First-principles data

InK<sub>4</sub>Br<sub>2</sub>Cl<sub>3</sub> (No. 12) / PET-OMAD-S (machine-learned potential) / enthalpy of mixing ΔH<sub>mix</sub> from the I4/m end members K<sub>4</sub>InBr<sub>5</sub> and K<sub>4</sub>InCl<sub>5</sub> 5.512 meV per atom
InK<sub>4</sub>Br<sub>4</sub>Cl (No. 87) / SCAN+rVV10 (remark: doubtful: it includes the strain energy of another functional's geometry) / enthalpy of mixing ΔH<sub>mix</sub> from the I4/m end members K<sub>4</sub>InBr<sub>5</sub> and K<sub>4</sub>InCl<sub>5</sub> 4.573 meV per atom
InK<sub>4</sub>BrCl<sub>4</sub> (No. 8) / SCAN+rVV10 (remark: doubtful: it includes the strain energy of another functional's geometry) / enthalpy of mixing ΔH<sub>mix</sub> from the I4/m end members K<sub>4</sub>InBr<sub>5</sub> and K<sub>4</sub>InCl<sub>5</sub> 4.144 meV per atom